| Crystal | System | Method | Remark | O K-edge absorption onset shift relative to the same atom without the defect [eV] | Centre-of-gravity shift of the O K-edge absorption spectrum with respect to the same atom in the defect-free cell [eV] |
|---|---|---|---|---|---|
| amorphous phase of In-Ga-Zn-O with 10:1:1 cation stoichiometry | O atom (of a hydroxyl; neighbours Zn at 2.00 Å (which has 5 O), In at 2.24 Å (6 O), In at 2.32 Å (6 O); H at 0.990 Å; 0.99 Å from the defect) at interstitial H (charge +1; as a hydroxyl; nearest metals Zn at 2.5 Å, In at 2.8 Å, In at 2.9 Å, In at 3.0 Å and In at 3.0 Å) | r2SCAN with a full core hole | such values missed their lab check; a learned potential made the glass; the structure isn't a minimum in HSE06; includes a lasting rearrangement of the glass | 2.11 | 1.09 |